crystal; space group; theory; theoretical density [g/cc]; E_hull (compound itself excluded from the hull) [meV atom⁻¹]; E_coh [eV atom⁻¹]
In2MoO6; P2/c; r²SCAN+rVV10; 6.40; -4; 5.15
InZrSbO6; P-31c; r²SCAN+rVV10; 6.43; 85; 5.54